cubic Sc<sub>4</sub>Sb<sub>3</sub> (space group I-43d) by r2SCAN -> bulk modulus 76 GPa
ferroelectric orthorhombic ZrO<sub>2</sub> by r²SCAN+rVV10 -> bulk modulus 211 GPa [experimental value: ZrO2 (ZrO2 type, 7-coordinated, P21/c): bulk modulus = 210 GPa]
tetragonal ErRhP (112) (space group I4<sub>1</sub>md) by the study of adsorption in HSE06+D4 (starting from r²SCAN's structures) -> adsorption energy of H by HSE06+D4 -0.79 eV, adsorption energy of CO by HSE06+D4 -1.97 eV, adsorption energy of H less that of CO by HSE06+D4 1.17 eV
orthorhombic HfTa<sub>2</sub>B<sub>4</sub> (114) (space group Immm) by r2SCAN -> work function 3.85 eV
tetragonal AlAsO<sub>4</sub> (100) (space group I-4) by HSE06, with the vacuum from r²SCAN+rVV10 -> ionisation energy by HSE06 11.47 eV, electron affinity by HSE06 4.83 eV
tetragonal NiZr<sub>12</sub>Sn<sub>3</sub>O<sub>32</sub> (space group I-42m), without spin polarization by r2SCAN -> energy of formation -3.11 eV per atom
NbPd2 (space group Immm), (110) surface, slab: large by BEEF-vdW, on RPBE's structures -> adsorption energy of CO by BEEF-vdW -1.52 eV
rhombohedral Pt<sub>3</sub>Cu<sub>2</sub> (0001) (space group R-3m) by r2SCAN -> work function 5.73 eV